{"compound": "Ni5Ta4O15", "space_group": "P-3", "method": "HSE06", "average volume per atom [Å^3/atom]": 11}
{"compound": "Cu7NiO4", "space_group": "R-3m", "method": "r2SCAN", "average volume per atom [Å^3/atom]": 13}
{"compound": "YCo2P2", "space_group": "#139", "method": "r2SCAN", "average volume per atom [Å^3/atom]": 14}
{"compound": "Ba6SnO2", "space_group": "#12", "method": "r²SCAN+rVV10", "average volume per atom [Å^3/atom]": 41}